DFT results

Calculations on fluorite-type cobalt disilicide ((111) biaxial strain, ε_∥ = +2%, ε_⊥ = 0) with r2SCAN yield a resistivity from phonons at 300 K (in the basal plane) of 10.49 μΩ cm, a resistivity from phonons at 300 K (along c) of 10.40 μΩ cm, an electron-phonon coupling constant λ of 0.423 and an electrons' mean free path at 300 K of 9.731 nm. When unstrained CoSi2 (Fm-3m) is measured, the resistivity is 15 μΩ cm (single crystal, 298 K, high residual resistivity from defects).

Calculations on Ag2TiCl6 in R-3 with r2SCAN+SOC yield a volume of 23.6 Å³/atom.